Calculated properties

Formula; Symmetry; System; Functional; Remark; Result; expt.
beta-SnS; Cmcm; (010) surface; HSE06, as a correction to r2SCAN+rVV10; the crystal distorts in a learned potential; "ionization potential from the HSE06 hybrid functional 3.99 eV; depth of the HSE06 conduction band edge below the vacuum level at the most stable surface 3.67 eV"; SnS (Pnma): ionisation energy 4.71 eV (single crystal, 300 K, XPS), electron affinity 3.65 eV (single crystal, 300 K, XPS and IPES)
Pb4O3Br2; Pbam; (100) surface, against: water; HSE06, as a correction to r2SCAN+rVV10; -; "ionization potential from the HSE06 hybrid functional 6.12 eV; electron affinity (EA) from the HSE06 hybrid functional 3.56 eV"; -
X1-La2SiO5; -; (10-1) surface plane, against: GaAs; HSE06, as a correction to r2SCAN; -; "ionization potential from the HSE06 hybrid functional 6.91 eV; electron affinity (EA) from the HSE06 hybrid functional 0.69 eV"; -
BaZn(PO4)F; P2_1/c; (10-2) surface plane; HSE06, as a correction to r2SCAN; -; "ionization potential from the HSE06 hybrid functional 7.65 eV; electron affinity (EA) from the HSE06 hybrid functional 1.51 eV"; -
AsP3S6; P2_1/m; (100) surface plane; HSE06, as a correction to r2SCAN+rVV10; -; "ionization potential from the HSE06 hybrid functional 6.43 eV; electron affinity (EA) from the HSE06 hybrid functional 3.61 eV"; -
Cd5Zn(OH)S5Cl; Pm; (001) surface plane; HSE06, as a correction to r2SCAN+rVV10; -; "ionization potential from the HSE06 hybrid functional 7.63 eV; depth of the HSE06 conduction band edge below the vacuum level at the most stable surface 5.22 eV"; -
Zn2SiO4 phase II; -; (110) surface plane; HSE06, as a correction to r2SCAN; about 1.9 eV less on a face of like energy; "ionization potential from the HSE06 hybrid functional 9.63 eV; electron affinity (EA) from the HSE06 hybrid functional 4.89 eV"; -
InBr (indium bromide); Cmcm; (010) surface plane; HSE06, as a correction to r2SCAN+rVV10; -; "ionization potential from the HSE06 hybrid functional 4.33 eV; depth of the HSE06 conduction band edge below the vacuum level at the most stable surface 3.10 eV"; -
PbF3 (lead fluoride); P-31c; (0001) surface plane, atoms: as cut; HSE06, as a correction to r2SCAN+rVV10; -; "ionization potential from the HSE06 hybrid functional 9.49 eV; electron affinity (EA) from the HSE06 hybrid functional 4.99 eV"; -
Gd2TiO5 (gadolinium titanium oxide); Pnma; (210) surface plane, against: GaAs; HSE06, as a correction to r2SCAN; -; "ionization potential from the HSE06 hybrid functional 7.19 eV; electron affinity (EA) from the HSE06 hybrid functional 1.97 eV"; -
YSnF7 (yttrium tin fluoride); P2_1; (001) surface plane, against: Si; HSE06, as a correction to r2SCAN+rVV10; -; "ionization potential from the HSE06 hybrid functional 12.12 eV; electron affinity (EA) from the HSE06 hybrid functional 4.62 eV"; -
Bi2Ti3O9 (bismuth titanium oxide); Ima2; (100) surface plane; HSE06, as a correction to r2SCAN+rVV10; from the mean of two faces 1.1 eV apart; "ionization potential from the HSE06 hybrid functional 6.06 eV; depth of the HSE06 conduction band edge below the vacuum level at the most stable surface 2.41 eV"; -
LiCa2Mg12Ni4AlO20; Cm; (010) surface plane; HSE06, as a correction to r2SCAN+U+rVV10; from the mean of two faces 0.8 eV apart; "ionization potential from the HSE06 hybrid functional 5.50 eV; electron affinity (EA) from the HSE06 hybrid functional 0.65 eV"; -
Ca2Hg5Cd5O10(OH)2Cl2; P2_1/m; (001) surface plane; HSE06, as a correction to r2SCAN+rVV10; -; "ionization potential from the HSE06 hybrid functional 7.37 eV; depth of the HSE06 conduction band edge below the vacuum level at the most stable surface 4.53 eV"; -
WMoS4; Pnma; (001) surface, against: TiO2; HSE06, with the vacuum from r2SCAN+rVV10; -; "ionization potential from the HSE06 hybrid functional 5.60 eV; electron affinity (EA) from the HSE06 hybrid functional 4.11 eV"; -
Na2SO4; Fddd; (001) surface plane; HSE06, as a correction to r2SCAN; about 2.1 eV less on a face of like energy; "ionization potential from the HSE06 hybrid functional 8.37 eV; electron affinity (EA) from the HSE06 hybrid functional 1.24 eV"; -